DFT results

## hafnium diphosphide (Pnma), (100)-oriented surface, terminated by P over P and Hf
r2SCAN meta-GGA results
work function: 4.31 eV

## CuB0.375Ga0.625Se2 (I-42d), random solid solution
HSE06 hybrid DFT results
computed band gap: 1.80 eV

## zinc-blende gallium arsenide, Mg interstitial
HSE06 hybrid DFT results
transition level above valence band (+2/+1): 1.33 eV
transition level below conduction band (+2/+1): 0.02 eV
transition level below conduction band (+1/0): 0.00 eV

## Mo2SeS3 (P3m1), vacancy on the S sublattice, site 1b at 1/3 2/3 0.88, in the growth that favours it most
r²SCAN+rVV10 with HSE06 band edges results
formation energy with Fermi level in mid gap: 1.80 eV

## magnesium cadmium zinc oxide Mg2CdZnO4 (I-42m), Tb incorporated on the Cd sublattice, in the growth that favours it most
r²SCAN with HSE06 band edges results
remark: further charges may be stable
formation energy with Fermi level at valence band top (charge +1): -1.66 eV
formation energy with Fermi level at valence band top (charge 0): 1.26 eV

## yttrium tin fluoride YSnF7 (P2_1/c), Mg incorporated on the Y sublattice, in the growth that favours it most
r²SCAN with HSE06 band edges results
remark: further charges may be stable
formation energy with Fermi level at valence band top (charge +1): 1.38 eV
formation energy with Fermi level at valence band top (charge 0): 1.34 eV
formation energy with Fermi level at valence band top (charge -1): 4.74 eV

## cadmium zinc selenide CdZn4Se5 (R3m), interstitial Se diffusion, path: the easiest
HSE06 on a learned potential's paths results
migration barrier: 0.26 eV

## yttrium cobalt silicide Y2Co3Si5 (Ibam), (021)-oriented surface, terminated by Y2Co3Si5 over Y2Co3Si5
r2SCAN meta-GGA results
moment within spheres of topmost atoms (Co): 0.36 μB